PbMoF6 (space group P-1); derived from the RPA on formation and cohesion (on r2SCAN's orbitals); E_form(RPA) normalised by the number of F atoms: -3.26 eV